Computed values

Calculations on rhombohedral lutetium carbodiimide (R32) with r²SCAN+D3 yield a formation energy of -0.89 eV per atom.
With DFT (r2SCAN), we obtain for tetragonal Cu₂ZnTiSe₄ (I-4) a formation energy of -0.72 eV per atom.
With hybrid DFT (HSE06), we obtain for Cs2AgBiCl6 double perovskite (Fm-3m) a formation energy of -1.45 eV per atom.
Calculations on hexagonal TlMo₃Se₃ (P6₃/m) with r²SCAN+rVV10 yield a formation energy of -0.57 eV per atom.
With DFT (r2SCAN), we obtain for hexagonal niobium carbide (P6₃/mmc) a formation energy of -0.53 eV per atom. In experiments on NbC (Fm-3m), the formation enthalpy is -134.9 kJ/mol (298 K).
Calculations on Zr7Ta5Si6 (P-4m2) with DFT-PBE yield a formation energy of -0.70 eV per atom.
Calculations on monoclinic CaCdB₂O₅ (P2₁/c) with r²SCANh yield a formation energy of -2.58 eV per atom.
Calculations on tetragonal UPuCl₈ (I-4) with r²SCAN+U yield a formation energy of -2.08 eV per atom.